Simulation summary

When Cu$_2$HfP$_2$ [C2/m] is calculated with DFT (PBEsol), the density of states within about 0.4 eV of the Fermi energy is 0.158 states/eV per atom.